Computed values

Task: estimate the r2SCAN result for Zr2Cr4Si5 (space group Ibam).
Answer: intensity reflection coefficient at 450 nm 48 %, intensity reflection coefficient at 550 nm 49 %, intensity reflection coefficient at 633 nm 52 % and intensity reflection coefficient at 650 nm 52 %

Task: estimate the r2SCAN result for F7HITl (space group No. 2).
Answer: conduction-band effective mass 3.30 m₀

Q: What does r2SCAN give for ScNbRh2 (space group P4/mmm)?
A: The intensity reflection coefficient at 450 nm is 48 %, the intensity reflection coefficient at 550 nm is 56 %, the intensity reflection coefficient at 633 nm is 60 % and the intensity reflection coefficient at 650 nm is 60 %.

Q: What does r2SCAN give for intermetallic Sc2Zn3Ga3 (space group No. 47)?
A: The Sc 3d orbital occupancy per atom is 2.2, the Sc 3d-band center vs. EF (occupied states) is -1.71 eV, the Zn 3d orbital occupancy per atom is 9.9, the Zn 3d-band center vs. EF (occupied states) is -7.33 eV, the Ga 4s orbital occupancy per atom is 1.3 and the Ga 4s-band center vs. EF (occupied states) is -6.29 eV.

Task: estimate the r2SCAN+rVV10 result for C5H5NO3SZn (space group No. 14).
Answer: elastic shear modulus 7.8 GPa, Young modulus 20.3 GPa, Poisson's ratio ν 0.30, mass density 2.22 g cm⁻³, bulk modulus of elasticity 12.5 GPa and A^U 4.9

Q: What does r2SCAN give for O3-NaS2V?
A: The ρλ product along the least favorable axis is 265 ×10⁻¹⁶ Ω m² and the transport spin polarisation is 100 %.

Task: estimate the r2SCAN result for Ca3AuGa3Ge2 (calcium gold gallium germanide) (space group No. 189).
Answer: E_form -0.66 eV/atom

Q: What does r2SCAN+rVV10 give for Sr3ThTe7 (strontium thorium telluride) (space group No. 44)?
A: The calculated fundamental gap including spin–orbit effects is 0.00 eV.

Task: estimate the r2SCAN result for GdO2SeY (space group No. 156).
Answer: conduction-band effective mass 0.86 m₀

Q: What does r2SCAN give for intermetallic IrAuZn2 (space group No. 123)?
A: The Vzz at the Zn nucleus is 4.76 ×10²¹ V/m², the asymmetry parameter η of the Zn EFG tensor is 0.07, the Zn quadrupolar coupling magnitude is 14.0 MHz and the highest Zn NQR frequency is 4.21 MHz.

Q: What does r2SCAN give for intermetallic Ca6Mg5Sn (space group No. 65)?
A: The width of the hyperbolic region is 0.00 eV and the mean interband ε″ (800–2500 nm) is 24.

Q: What does r2SCAN give for BaBiGaO4 (barium bismuth gallium oxide) (space group No. 11)?
A: The energy above the ground-state hull is 70 meV atom⁻¹, the cohesion energy is 4.72 eV/atom, the mass density is 6.30 g cm⁻³ and the formation energy per atom including spin-orbit coupling is -2.018 eV/atom.